Computed values

r²SCAN+rVV10 run on a free-standing (111) film of 5 cation layers cut from polar orthorhombic (Pca21) ZrO2, polar axis c, with 1 × (O replaced by 2 Cl) on each face per 46 Å² cell (remark: not checked against measurements; it may have no barrier to the lower form; only metastable) finished: effective co-ordination number of cation layer 1, counting inwards from the face with positive bound polarisation charge = 5.7, effective co-ordination number of cation layer 2, counting inwards from the face with positive bound polarisation charge = 6.4, effective co-ordination number of cation layer 3, counting inwards from the face with positive bound polarisation charge = 6.4, effective co-ordination number of cation layer 4, counting inwards from the face with positive bound polarisation charge = 6.2, effective co-ordination number of cation layer 5, counting inwards from the face with positive bound polarisation charge = 5.8
r²SCAN+rVV10 run on free-standing (110) slab of monoclinic (P21/c) HfO₂ with 8 cation layers, 2×1 in-plane supercell, unpassivated (remark: not checked against measurements) finished: ECN of cation layer 1 from each surface, averaged over the two sides = 5.3, ECN of cation layer 2 from each surface, averaged over the two sides = 6.5, ECN of cation layer 3 from each surface, averaged over the two sides = 6.7, ECN of cation layer 4 from each surface, averaged over the two sides = 6.7
r²SCAN+rVV10 run on free-standing Hf₀.₅Zr₀.₅O₂ slab (parent phase: antipolar orthorhombic Pbca, orientation: (011), cation layers: 3), indices based on a 10.0 × 5.2 × 5.1 Å unit cell, layered Hf/Zr ordering, bare surfaces (remark: not checked against measurements; the film left that phase as it relaxed, and what it became depends on the search) finished: layer-resolved ECoN, cation layer 1 from the higher-E_vac surface = 4.9, layer-resolved ECoN, cation layer 2 from the higher-E_vac surface = 5.5, layer-resolved ECoN, cation layer 3 from the higher-E_vac surface = 5.0